Computed values

With PBE, we obtain for orthogersdorffite (nickel arsenide sulfide) a total magnetic moment per atom of 0.00 μB/atom.
With r²SCAN, we obtain for triclinic MoCu3O6 [P1, #1] a formation enthalpy of -1.20 eV per atom.
With HSE06, we obtain for LuBN2 [I-42d] a calculated bandgap energy of 2.91 eV.
Calculations on cubic zirconium oxide with DD-r2SCANH with spin-orbit coupling yield a difference between the lowest direct and fundamental band gaps (E_dir − Eg) in DD-r2SCANH of 0.37 eV.